DFT results

r²SCAN gives trigonal Au1 Ga3 Y2 [No. 156] a minimum gold–gallium bond distance d_min of 2.61 Å, a closest Ga–Ga contact distance of 2.65 Å, a minimum yttrium–gold bond distance d_min of 2.96 Å and a minimum yttrium–gallium bond distance d_min of 2.98 Å.